DFT results

Calculations on LaMg3Ni (space group P2_1/m) with r2SCAN yield a crystal density of 3.96 g/cm3, an energy relative to the most stable decomposition products of 34 meV per atom, a cohesive energy of 2.89 eV/atom and a density of states at the Fermi level of 0.49 per eV per atom.
Calculations on Sm2Co3Ga9 (space group Cmcm) with r2SCAN yield a crystal density of 8.33 g/cm3, an energy relative to the most stable decomposition products of 8 meV per atom and a density of states at the Fermi level of 0.38 per eV per atom.